First-principles data

## free-standing ZrO$_{2}$ slab (parent phase: monoclinic P21/c, orientation: ($\bar{1}$11), cation layers: 6), with 2 H2O taken up on each face, doped with 1 La for Zr and 1 interstitial H per 44 Å² cell, dopants in the middle layers
one-shot HSE06 on r2SCAN+rVV10 orbitals and geometries results
remark: not checked against measurements
E$_{sol}$ vs. La$_{2}$O$_{3}$ (hexagonal, consumed), H$_{2}$O (consumed) and ZrO$_{2}$ (monoclinic, released): 0.968 eV per La

## free-standing (100) slab of polar orthorhombic (Pca21) Hf$_{0.5}$Zr$_{0.5}$O$_{2}$ with 6 cation layers, polar axis c, Hf and Zr in alternate planes, 1×2 cell, bare, doped with 1 La for Hf and 1 F for O per 51 Å² cell, dopants in the second cation layer at the face with the lower vacuum level before doping
PBEsol on r2SCAN+rVV10 geometries results
remark: not checked against measurements
solution energy of lanthanum for host + hexagonal La$_{2}$O$_{3}$ + HF → La-doped host + monoclinic HfO$_{2}$ + H$_{2}$O: -0.835 eV per La
vacuum-level offset relative to its undoped value (high-E$_{vac}$ face minus low-E$_{vac}$ face, labelled prior to doping): -0.53 eV